Calculated properties

| compound | space group | method | result |
|---|---|---|---|
| ScSmSi | I4/mmm | DFT (r2SCAN) | imaginary part of the interband dielectric function at 0.5 eV 20; imaginary part of the interband dielectric function at 0.75 eV 19; imaginary part of the interband dielectric function at 1 eV 17; imaginary part of the interband dielectric function at 1.25 eV 17; imaginary part of the interband dielectric function at 1.5 eV 19; imaginary part of the interband dielectric function at 2 eV 19 |
| Al4Ir4Sr3 | I-43m | DFT (r2SCAN) | imaginary part of the interband dielectric function at 3 eV 4.0; imaginary part of the interband dielectric function at 5 eV 6.6 |
| BiGa2Zr5 | I4/mcm | DFT (r2SCAN) | imaginary part of the interband dielectric function at 3 eV 13; imaginary part of the interband dielectric function at 5 eV 9.5 |
| Mg2AgZnGa | P21/m | DFT (r2SCAN) | imaginary part of the interband dielectric function at 3 eV 12; imaginary part of the interband dielectric function at 5 eV 2.1 |
| Bi3Pt4Ba2Sb | P-4m2 | r2SCAN+rVV10 | imaginary part of the interband dielectric function at 3 eV 9.5; imaginary part of the interband dielectric function at 5 eV 8.3 |
| Zn3Ca4Ge | R-3m | DFT (r2SCAN) | imaginary part of the interband dielectric function at 3 eV 7.3; imaginary part of the interband dielectric function at 5 eV 3.6 |
| Tc2TaHf | Fm-3m | DFT (r2SCAN) | imaginary part of the interband dielectric function at 3 eV 27; imaginary part of the interband dielectric function at 5 eV 13 |
| ordered YPt2Sn0.5Ge1.5 | P-4m2 | DFT (r2SCAN) | imaginary part of the interband dielectric function at 0.5 eV 38; imaginary part of the interband dielectric function at 0.75 eV 21; imaginary part of the interband dielectric function at 1 eV 19; imaginary part of the interband dielectric function at 1.25 eV 19; imaginary part of the interband dielectric function at 1.5 eV 17; imaginary part of the interband dielectric function at 2 eV 14 |
| Al7Cu2Fe | P4/mnc | DFT (r2SCAN) | imaginary part of the interband dielectric function at 3 eV 25; imaginary part of the interband dielectric function at 5 eV 7.5 |
| Zn3Ag2Sc3 | P-62m | DFT (r2SCAN) | imaginary part of the interband dielectric function at 3 eV 8.3; imaginary part of the interband dielectric function at 5 eV 7.5 |
| Al3MoTi2 | Cmmm | DFT (r2SCAN) | imaginary part of the interband dielectric function at 3 eV 16; imaginary part of the interband dielectric function at 5 eV 8.8 |
| Nb5B2P | I4/mcm | DFT (r2SCAN) | imaginary part of the interband dielectric function at 0.5 eV 65; imaginary part of the interband dielectric function at 0.75 eV 51; imaginary part of the interband dielectric function at 1 eV 41; imaginary part of the interband dielectric function at 1.25 eV 32; imaginary part of the interband dielectric function at 1.5 eV 27; imaginary part of the interband dielectric function at 2 eV 23 |
| Y3CuZn3 | C2/m | DFT (r2SCAN) | imaginary part of the interband dielectric function at 3 eV 6.6; imaginary part of the interband dielectric function at 5 eV 4.6 |
| Sr3As | R-3m | r2SCAN+rVV10 | imaginary part of the interband dielectric function at 3 eV 3.9; imaginary part of the interband dielectric function at 5 eV 3.4 |
| La4Sb3O4 | Amm2 | DFT (r2SCAN) | imaginary part of the interband dielectric function at 0.5 eV 28; imaginary part of the interband dielectric function at 0.75 eV 24; imaginary part of the interband dielectric function at 1 eV 5.2; imaginary part of the interband dielectric function at 1.25 eV 1.9; imaginary part of the interband dielectric function at 1.5 eV 1.2; imaginary part of the interband dielectric function at 2 eV 2.9 |
| Ni2HfSi3 | I4/mmm | DFT (r2SCAN) | imaginary part of the interband dielectric function at 0.5 eV 45; imaginary part of the interband dielectric function at 0.75 eV 24; imaginary part of the interband dielectric function at 1 eV 20; imaginary part of the interband dielectric function at 1.25 eV 18; imaginary part of the interband dielectric function at 1.5 eV 18; imaginary part of the interband dielectric function at 2 eV 24 |